- In2Ca (P63/mmc, #194): DFT (r2SCAN) incompressibility 45 GPa